Calculations on the reaction O-H* + Hf(NO3)4 → O-Hf(NO3)3* + HNO3 at a full inhibitor layer of (dimethylamino)trimethylsilane (bound by SiMe3(NMe2) + H* → SiC3H9* + C2H7N; 2.8 per nm²) on amorphous SiO₂ with 4.1×10¹⁴ OH/cm² (1.45 nm² cell, gas at 10 Pa) with transition-state theory on ωB97M-V//r²SCAN+rVV10 (remark: not checked against measurements; one patch of a glass that a learned potential made; the slab has a lower form; with estimated vibrations) yield a lg(k/s⁻¹) for the reaction starting from the adsorbed state, 250 °C of -8.9.